Computed values

1L α-In2Se3 (tetrahedral In down) on a Ta(110) electrode by r2SCAN+rVV10 (remark: the sheet didn't stay whole) -> work of adhesion W_adh for rigid separation 5.527 J m⁻², interface distance d 1.934 Å, contact work function 4.972 eV, vacuum level with the sheet relative to that without it 0.506 eV
PtP2(100) [Pa-3]/Al2O3(100) [C2/m] interface by r2SCAN+rVV10 with HSE06 band edges -> valence band offset Ev(PtP2) − Ev(Al2O3) 1.50 eV, conduction band offset Ec(PtP2) − Ec(Al2O3) -3.38 eV
PtGe2(101) [Pnnm]/CdZnTe2(001) [P-4m2] [zincblende (100)] by r2SCAN+rVV10 with HSE06 band edges (remark: this method failed a lab check: a barrier's change between two metals on one substrate) -> barrier height ΦBn 0.69 eV, barrier height ΦBp 0.84 eV
monolayer MoS2 stacked on monolayer MoTe2 by r2SCAN+rVV10 with HSE06 band edges -> conduction band offset Ec(MoS2) − Ec(MoTe2) -0.390 eV
Mo3Ge deposited on Ga2AsSb(001) by r2SCAN with HSE06 band edges (remark: this method failed its lab check) -> barrier height ΦBn 0.10 eV, barrier height ΦBp 0.31 eV
monolayer WSTe stacked on monolayer MoTeSe by r2SCAN+rVV10 with HSE06 band edges (remark: this method failed a lab check: barrier for holes) -> valence band offset Ev(MoTeSe) − Ev(WSTe) -1.060 eV
InP(100) [F-43m]/Sr3Ti2O7(001) [I4/mmm] interface by r2SCAN+rVV10 -> interfacial work of separation 0.74 J m⁻², shortest nearest-neighbour distance across the interface 2.16 Å, interface dipole 2.48 eV
PtAl(111) [P213]/Tl2BeF4(100) [Pnma] interface by r2SCAN+rVV10 (remark: this method failed a lab check: work of separation) -> interfacial work of separation 1.00 J m⁻²
Al0.375Ga0.625Sb/AlSb on GaSb(001) by HSE06 + SOC -> conduction band offset Ec(AlSb) − Ec(Al0.375Ga0.625Sb) 0.115 eV, valence band offset Ev(Al0.375Ga0.625Sb) − Ev(AlSb) 0.283 eV, calculated band gap Eg of Al0.375Ga0.625Sb 1.058 eV, calculated band gap Eg of AlSb 1.456 eV
TaN(10-11) [P-6m2]/MoS2(0001) [R3m] interface by r2SCAN+rVV10 (remark: this method failed a lab check: work of separation) -> interfacial work of separation 1.96 J m⁻²
C2/m Lu2Si2O7(010) on F-43m CdTe(110) by r2SCAN+rVV10 with HSE06 band edges -> valence band offset Ev(Lu2Si2O7) − Ev(CdTe) -2.97 eV, conduction band offset Ec(Lu2Si2O7) − Ec(CdTe) 2.46 eV
interface of Si1−xGex (x = 0.84375) with Si1−xGex (x = 0.25), coherently strained to (110)-oriented Si by HSE06 + SOC -> conduction band offset Ec(Si0.75Ge0.25) − Ec(Si0.15625Ge0.84375) -0.077 eV, valence band offset Ev(Si0.15625Ge0.84375) − Ev(Si0.75Ge0.25) 0.622 eV, calculated band gap Eg of Si0.15625Ge0.84375 0.362 eV, calculated band gap Eg of Si0.75Ge0.25 0.907 eV